Computed values

formula, space group, theory, remark, enthalpy of mixing ΔH_mix from the C2/c end members CaC2N2S2 and CaC2N2Se2 [meV/atom]
C2CaN2SSe, P-1, MACE-MPA-0+D3(BJ) (machine-learned potential), doubtful: the cell and its end members may not have kept one structure, 4.763
C4Ca2N4SSe3, P1, BLYP, doubtful: it includes the strain energy of another functional's geometry, 0.120